{"compound": "Sr4GaTaO8", "space_group": "Cmmm", "method": "r²SCAN", "energy above hull [meV/atom]": 0.0, "cohesive energy [eV/atom]": 5.95, "density [g/cm³]": 6.21, "formation energy with spin-orbit coupling [eV/atom]": -3.042}
{"compound": "CsNaS", "space_group": "P4/nmm", "method": "r2SCAN+rVV10", "energy above hull [meV/atom]": 0.0, "cohesive energy [eV/atom]": 2.99, "density [g/cm³]": 3.52}
{"compound": "La2IrO5", "space_group": "I4/m", "method": "r2SCAN and PBEsol+U", "highest polar longitudinal frequency [cm-1]": 678}
{"compound": "MgSrH4", "space_group": "Cmc21, no. 36", "method": "r²SCAN", "electron Frohlich coupling": 2.21, "electron polaron binding [meV]": 216, "electron polaron mass [m_e]": 1.4, "hole Frohlich coupling": 2.18, "hole polaron binding [meV]": 212, "hole polaron mass [m_e]": 1.4}
{"compound": "InMg2CuS4", "space_group": "I-42m, no. 121", "method": "r²SCAN", "band edge's slope at 300 K (conduction edge at a fixed lattice) [meV/K]": -0.29, "band edge's zero point shift (conduction edge at a fixed lattice) [meV]": -55, "band edge's shift at 300 K (conduction edge at a fixed lattice) [meV]": -114}
{"compound": "PtSr8Si2O14", "space_group": "C2, no. 5", "method": "r²SCAN", "refractive indices for light polarised (along b)": 1.844, "refractive indices for light polarised (at θ = 51° from z and φ = 180° from x)": 1.874, "refractive indices for light polarised (at θ = 39° from z and φ = 0° from x)": 1.887}
{"compound": "Ba2La2Mn4O11", "space_group": "Cmmm", "method": "r2SCAN+U", "rms displacement at 298 K (Ba, a) [Å]": 0.079, "rms displacement at 298 K (Ba, b) [Å]": 0.081, "rms displacement at 298 K (Ba, c) [Å]": 0.075, "rms displacement at 298 K (La, a) [Å]": 0.069, "rms displacement at 298 K (La, b) [Å]": 0.067, "rms displacement at 298 K (La, c) [Å]": 0.064}
{"compound": "ordered Mg0.2Cd0.8O", "space_group": "I-4, no. 82", "method": "r²SCAN", "rms displacement along one axis (O, 0 K) [pm]": 5.8, "rms displacement along one axis (O, 300 K) [pm]": 10.5, "rms displacement along one axis (Mg, 0 K) [pm]": 5.1, "rms displacement along one axis (Mg, 300 K) [pm]": 9.4, "rms displacement along one axis (Cd, 0 K) [pm]": 4.2, "rms displacement along one axis (Cd, 300 K) [pm]": 11.0}
{"compound": "thallium manganese chloride (TlMnCl3)", "space_group": "Pnma, no. 62", "method": "r2SCAN+U and HSE06", "strongest infrared line [cm-1]": 103, "strongest infrared line's intensity [km/mol]": 128, "total infrared intensity [km/mol]": 995, "highest polar longitudinal frequency [cm-1]": 278}
{"compound": "Ba3B6O11(OH)2", "space_group": "Pc", "method": "r²SCAN", "remark": "signs depend on the cell's orientation", "Pockels coefficient (r31) [pm/V]": -0.71, "Pockels coefficient (r53) [pm/V]": -0.70, "Pockels coefficient (r33) [pm/V]": -0.61, "Pockels coefficient (r42) [pm/V]": 0.49, "Pockels coefficient (r21) [pm/V]": 0.41, "Pockels coefficient (r11) [pm/V]": 0.29}
{"compound": "TaMg2N3", "space_group": "Cmc21, no. 36", "method": "r²SCAN", "rms displacement at 298 K (N, a) [Å]": 0.073, "rms displacement at 298 K (N, b) [Å]": 0.072, "rms displacement at 298 K (N, c) [Å]": 0.083}
{"compound": "ZrAl3-type InPd3", "space_group": "I4/mmm, no. 139", "method": "r²SCAN", "resistivity at 300 K (a) [μΩ cm]": 8.3, "resistivity at 300 K (c) [μΩ cm]": 9.4}
{"compound": "Sb2OSeS", "space_group": "C2/m, no. 12", "system": "conduction-band electrons", "method": "r2SCAN + SOC", "Seebeck coefficient at 900 K (doping 1e+18 per cm³) [μV/K]": -613, "Seebeck coefficient at 900 K (doping 1e+19 per cm³) [μV/K]": -422, "Seebeck coefficient at 900 K (doping 1e+20 per cm³) [μV/K]": -229, "Seebeck coefficient at 900 K (doping 1e+21 per cm³) [μV/K]": -59}
{"compound": "ZnSr2SbN", "space_group": "P21/m, no. 11", "system": "holes", "method": "HSE06 + SOC", "Seebeck coefficient at 600 K (doping 1e+18 per cm³) [μV/K]": 495, "Seebeck coefficient at 600 K (doping 1e+19 per cm³) [μV/K]": 301, "Seebeck coefficient at 600 K (doping 1e+20 per cm³) [μV/K]": 136}
{"compound": "Ir2RhMg", "space_group": "Imm2, no. 44", "method": "r²SCAN", "electron phonon coupling lambda": 0.27, "three lowest branches share of lambda [%]": 38, "superconducting temperature [K]": 0.00, "superconducting temperature anisotropic [K]": 0.00, "Sommerfeld coefficient with phonon enhancement [mJ/(K² mol of formula units)]": 5.7, "states of both spins at Fermi level [per eV per atom]": 0.48}
{"compound": "Pt3Ge", "space_group": "I4/mcm, no. 140", "method": "r²SCAN", "remark": "has imaginary modes; may be too low, without LO-TO splitting", "highest phonon frequency [cm-1]": 257}
{"compound": "CN", "space_group": "Pnnm, no. 58", "system": "at T = 300 K", "method": "r²SCAN", "cubic forces at classical thermal displacements percent of harmonic": 7, "four phonon percent of heat carrying phonons scattering": 1, "tunnelling percent of conductivity": 0.00}
{"compound": "Heusler InAu2Y", "method": "PBEsol + SOC", "superconducting gap [meV]": 0.32, "gap spread [%]": 60, "London penetration depth [nm]": 44, "coherence length [nm]": 300, "Sommerfeld coefficient with phonon enhancement [mJ/(K² mol of formula units)]": 7.2, "states of both spins at Fermi level [per eV per atom]": 0.42}
{"compound": "HoSI", "space_group": "Pmmn, no. 59", "method": "r2SCAN+rVV10", "remark": "without LO-TO splitting", "highest zone-center phonon [cm-1]": 317}
{"compound": "RhGaF6", "space_group": "R-3, no. 148", "system": "at T = 600 K", "method": "r²SCAN", "frequency below which heat is carried in 100 nm grains (50%) [cm-1]": 86, "frequency below which heat is carried in 100 nm grains (90%) [cm-1]": 199}
{"compound": "Na3Sr2TaO6", "space_group": "C2/m", "system": "at 300 K", "method": "r²SCAN", "lattice thermal conductivity [W/(m K)]": 4.6, "isotopically pure lattice thermal conductivity [W/(m K)]": 4.6, "lattice thermal conductivity in 100 nm grains [W/(m K)]": 2.9, "lattice thermal diffusivity [mm²/s]": 1.9, "isochoric heat capacity [MJ/(m³ K)]": 2.43, "heat capacity weighted anharmonic linewidth percent of frequency": 3.3}
{"compound": "NaDyPd6O8", "space_group": "Pm-3", "method": "r²SCAN", "rms displacement along one axis at 298 K (Na) [Å]": 0.116, "rms displacement along one axis at 298 K (Dy) [Å]": 0.073, "rms displacement along one axis at 298 K (Pd) [Å]": 0.061, "rms displacement along one axis at 298 K (O) [Å]": 0.076}
{"compound": "RbLuS2O8", "space_group": "P2/c, no. 13", "method": "r²SCAN", "mean on site force constant (Rb) [N/m]": 34, "mean on site force constant (Lu) [N/m]": 236, "mean on site force constant (S) [N/m]": 1254, "mean on site force constant (O) [N/m]": 369}
{"compound": "Ga4MnZnSe8", "space_group": "P-4, no. 81", "system": "at T = 300 K", "method": "r2SCAN+rVV10", "lattice thermal conductivity within one 100 nm grain (a) [W/(m K)]": 3.1, "lattice thermal conductivity within one 100 nm grain (b) [W/(m K)]": 3.1, "lattice thermal conductivity within one 100 nm grain (c) [W/(m K)]": 3.9}